Simulation summary

[ωB97X-D3(BJ)] gaseous CH3CH2I: total dipole moment = 1.91 D
[DD-PBE0 on HSE06 geometries] α-quartz SiO₂, O–Ge complex (Oᵢ–Ge_Si), charge -1, spin 1/2, about C1 symmetry, nucleus: Ge with 5 O at 1.76 to 1.91 Å, part of the defect, 1.91 Å from the atom with the most spin (remark: the isotropic part lacks core polarization): isotropic hyperfine coupling A_iso of the ⁷³Ge nucleus = 50.7 MHz, ⁷³Ge axial hyperfine parameter b (defined by A∥ = a + 2b) = 1.61 MHz
[rev-vdW-DF2] Cu substituting for one Ir atom 2.2 Å beneath the stepped Ir(211) surface: Cu height above the topmost atoms of the clean surface = -2.33 Å, off-site displacement of Cu = 0.08 Å, nearest-neighbor Cu–Ir distance = 2.63 Å, Cu Bader charge = 0.35 e, maximum atomic displacement d_max in the host = 0.07 Å
[scalar-relativistic r²SCAN] single gas-phase pair of neutral Ca and W atoms, lowest electronic state found, positive when W carries the partial positive charge: dipole moment at R = 0.3 Å = -2.72 D, dipole moment at R = 0.35 Å = -1.18 D, dipole moment at R = 0.4 Å = -0.90 D, dipole moment at R = 0.45 Å = -1.15 D, dipole moment at R = 0.5 Å = -1.28 D, dipole moment at R = 0.6 Å = -0.96 D
[r²SCAN+rVV10] Mo(NMe2)4 adsorbed on amorphous HfO2 with 6.7 OH per nm², coverage 0.84 per nm², intact (remark: a lower magnetic state wasn't used; one small patch, and a learned potential made the glass; at best metastable, as a reacted form is lower in r2SCAN+rVV10): surface deformation energy = 1.40 eV, ΔE_def of the adsorbate = 2.14 eV, adsorbate-surface interaction energy relative to the deformed fragments = -5.00 eV, non-local dispersion part of the adsorption energy = -1.04 eV
[DFT (LDA)] anatase-type TiO₂ containing 2 oxygen vacancies and 4 Ti-site Al for every 12 formula units, SG P1, 1 SQS cell, unstressed, ideal-anatase axes a ≤ b, 1 domain, 0 K, const. strain (remark: the same calculation in r2SCAN+rVV10 missed its lab check): lowest eigenvalue of ε(0) = 12.4, middle eigenvalue of the static dielectric tensor = 14.2, highest principal value of the static permittivity tensor = 17.5
[PBE0-D3(BJ)//ωB97X-D3(BJ)] gaseous P(OH)2, name: dihydroxophosphorus (remark: not checked against measurements; a ground state's spin is unsure): AEA to a weakly bound anionic complex of fragments = 0.60 eV, anion vertical detachment energy (anion consists of loosely bound fragments) = 1.97 eV
[r²SCAN+rVV10] Yb-doped rocksalt GaN with 16.7% of the cation sites substituted, stress-free, Ga₄₀Yb₈N₄₈ SQS supercell, one configuration (remark: this method missed its lab check): total energy relative to the wurtzite structure = 631.0 meV per formula unit